Relaxed structures from a DFT study of one impact of a neutral 25 eV Xe atom on amorphous SiO2 with 4.1 Si-CH3 per nm²; incident along the normal, on a line that passes 0.98 Å from H 1.2 Å above the top and 1.54 Å from H 1.4 Å above the top

They can include metastable forms, forms that only their symmetry keeps from distorting, and reference structures, such as a clean host or a free molecule. Many lattices were held, and may come from another functional. Learned potentials proposed many of the starting structures, and made any amorphous part.

A slab after an impact (12 C, 48 H, 108 O, 58 Si and 1 Xe atoms), relaxed in r2SCAN with the first 38 atoms held:
227
Lattice="11.8639 12.0409 0 -12.2324 12.0409 0 0 0 25.3" pbc="T T F"
H -5.553 8.504 2
H 6.495 8.504 2
H 1.397 2.37 2.221
H -0.609 11.547 2.236
H 1.212 14.411 2.221
H -6.341 16.294 2.189
H 5.707 16.294 2.189
H -0.793 23.588 2.236
O 0.269 11.59 2.618
O 0.085 23.631 2.618
O 0.771 2.226 2.933
O 0.587 14.267 2.933
O -4.071 15.686 3.092
O 7.977 15.686 3.092
H -1.415 4.226 3.212
H -1.599 16.267 3.212
Si -5.477 8.685 3.449
Si 6.571 8.685 3.449
Si -5.627 15.999 3.436
Si 6.421 15.999 3.436
O -4.856 10.182 3.744
O 7.192 10.182 3.744
Si -11.461 12.805 3.654
Si 0.587 12.805 3.654
H 2.94 4.14 3.884
H 2.756 16.181 3.884
Si -2.604 3.98 4.027
Si -2.789 16.021 4.027
O -4.499 7.546 4.092
O -6.972 8.57 4.086
O 5.076 8.57 4.086
O -6.291 14.709 4.147
O 5.757 14.709 4.147
O -4.683 19.587 4.092
O -9.996 12.446 4.21
O 2.052 12.446 4.21
O -5.744 17.223 4.481
O 6.304 17.223 4.481
O 8.83 12.174 4.592
O -3.08 12.068 4.722
O -0.407 0.821 4.759
O -2.998 5.371 4.842
O 3.892 10.765 4.808
O -0.539 12.89 4.79
O -2.531 14.682 4.903
O -3.203 17.398 4.866
O -2.34 2.676 4.95
Si -4.409 6.193 5.006
O -8.134 10.796 4.991
Si -4.103 10.832 5.049
Si 7.948 10.865 5.018
Si -4.612 18.235 5.027
Si 4.136 9.234 5.222
Si 9.949 13.18 5.235
Si 2.95 4.256 5.343
Si -7.781 9.264 5.33
Si 3.176 12.108 5.342
Si -2.034 13.191 5.297
Si 2.752 16.337 5.309
O 2.651 5.834 5.425
O 2.717 8.427 5.443
Si -8.925 12.149 5.404
O 2.708 17.937 5.463
O 4.353 13.199 5.64
O -7.814 13.304 5.649
O -3.222 9.63 5.712
O 9.008 9.805 5.685
Si -6.881 14.628 5.673
Si 5.152 14.617 5.656
O 2.7 20.508 5.719
O 1.534 15.537 6.031
O 4.098 15.782 6
O -7.834 15.907 5.982
O 1.861 3.367 6.182
O 6.828 11.251 6.166
O -5.189 11.352 6.173
Si 2.457 7.105 6.374
O -4.774 6.481 6.552
O -6.809 9.166 6.641
O 4.98 9.152 6.611
O -5.012 18.486 6.58
Si 2.6 19.106 6.552
O 6.337 14.951 6.732
O 2.47 11.809 6.768
O -9.721 11.947 6.795
O 9.997 13.025 6.845
O -5.693 14.677 6.801
O -1.874 13.191 6.902
O 1.033 6.918 7.165
Si -2.842 9.464 7.28
Si 9.182 9.667 7.298
H -2.357 18.78 7.26
O 1.239 18.842 7.422
O -0.39 3.128 7.469
O 3.624 7.094 7.499
O -1.346 10.012 7.461
O -0.402 15.347 7.648
Si 1.229 15.342 7.619
O 3.868 19.073 7.592
Si 1.22 3.253 7.674
O -3.064 3.059 7.837
O -3.048 7.959 7.816
Si -4.909 11.484 7.783
Si 7.07 11.479 7.77
O -3.147 15.261 7.793
O -3.925 20.459 7.777
O -1.524 21.719 7.783
Si -1.666 2.218 7.886
Si 4.564 8.333 7.95
Si -1.725 14.442 7.935
Si -4.381 7.047 8.017
Si -7.113 8.341 8.016
O -4.237 12.921 8.031
Si -4.59 14.499 7.992
Si 7.257 14.612 8.015
Si -4.917 19.212 8.031
O 8.55 10.935 8.062
O 7.142 13.026 8.058
H -1.406 17.588 8.103
H -0.91 19.297 8.082
O -3.843 10.35 8.186
O 0.299 11.932 8.217
Si 1.85 12.353 8.155
O 1.89 13.977 8.215
C -1.76 18.618 8.159
Si -10.28 12.306 8.264
O 1.826 1.906 8.418
O -11.752 11.662 8.393
O 1.947 16.577 8.436
O 1.51 4.665 8.477
Si 0.961 6.208 8.646
O 5.9 7.716 8.605
O -5.679 7.867 8.615
Si -0.585 10.682 8.717
O 3.696 9.306 8.883
O 6.084 10.841 8.896
O -6.108 11.331 8.86
Si 1.355 18.045 8.867
O -8.003 9.257 9.005
Si -0.778 22.504 8.997
O -3.993 5.882 9.051
O 0.401 9.499 9.193
O -4.273 18.318 9.222
O -1.341 1.651 9.358
O -0.503 6.185 9.368
O -9.373 11.556 9.394
O 2.626 11.679 9.415
O -1.484 13.91 9.434
O -5.091 14.865 9.49
O 6.804 15.012 9.538
O 0.137 21.325 9.622
O 1.789 7.216 9.654
Si -2.767 18.828 9.713
O 0.147 17.576 9.835
O 2.007 19.226 9.801
O -1.603 11.262 9.853
H 8.727 9.185 10.071
Si -8.647 10.272 10.101
Si 3.226 10.307 10.061
O 10.435 11.165 10.066
H -1.664 4.259 10.243
Si 1.079 8.552 10.308
H -3.057 3.278 10.483
Si 5.904 11.217 10.511
Si -6.035 11.361 10.529
Si 9.991 12.69 10.518
Si -1.885 12.76 10.507
Si 1.108 20.396 10.535
Si -3.555 5.727 10.627
O 5.784 12.833 10.637
O 8.377 12.982 10.638
C -2.997 20.427 10.605
C -2.578 4.174 10.839
H -3.746 10.413 10.807
O -3.452 13.047 10.835
Si 6.998 13.899 10.763
Si -0.826 6.624 10.946
Si -4.784 14.01 10.875
O -2.428 6.866 11.043
H -5.027 9.219 11.029
O 2.183 9.495 11.018
O 4.466 10.652 11.007
O -5.969 12.904 11.042
O -2.098 17.957 10.966
H -2.061 20.813 11.016
O -7.47 10.8 11.054
O 2.204 21.466 11.072
C -4.742 10.259 11.225
O -0.103 8.058 11.285
Si -0.493 18.048 11.266
H 6.003 17.348 11.365
H -5.421 7.014 11.514
H 8.132 10.599 11.52
O 0.107 19.587 11.544
H -3.617 20.155 11.469
C -5.058 5.989 11.664
C 7.071 10.491 11.731
H -0.049 4.402 11.839
H 0.201 12.926 11.788
H -2.287 4.036 11.884
H 6.842 9.43 11.867
H 0.03 0.891 12.037
C -0.87 12.925 12.028
Xe -9.114 14.712 11.956
H -4.069 16.057 12.007
C -0.05 5.449 12.15
C 10.805 13.023 12.131
H 0.993 5.759 12.288
H -4.697 10.4 12.312
C -4.706 15.201 12.265
C 6.846 14.675 12.424
H -0.108 15.923 12.425
H -1.286 1.986 12.505
H -1.105 13.861 12.547
H 5.87 15.167 12.509
H -5.707 15.589 12.495
H -4.862 5.859 12.733
H 6.852 10.995 12.683
H -1.056 12.098 12.723
H 7.619 15.4 12.679
C -0.042 16.983 12.686
H 10.477 12.297 12.886
H 0.98 17.197 13.021
H -0.537 5.519 13.131
H 6.87 13.871 13.171
H -4.309 14.727 13.171
H -0.719 17.173 13.527
